We ran DFT (PBEsol) on NbPd7 (100) in I4/mmm, tetragonal (5.9 Å film) and found that its N(E) within ~0.2 eV of EF is 0.907 states/eV per atom.
When a free-standing 2D crystal of IrCo3Te8 in C2/m, monoclinic (1 layer) is calculated with MS-PBEl (remark: doubtful: it includes the strain energy of another functional's geometry), the formation energy is -0.22 eV per atom.
When a Ge atom occupying an Al lattice site (Ge_Al) in SrAl2Te4 in Cccm, orthorhombic (1 in 8) is calculated with hybrid DFT (HSE06), the substitutional energy is 1.85 eV.
We ran SevenNet-l3i5 (machine-learned potential) on Ta7Mo in Cmmm and found that its cell volume per atom is 18.0 Å^3/atom.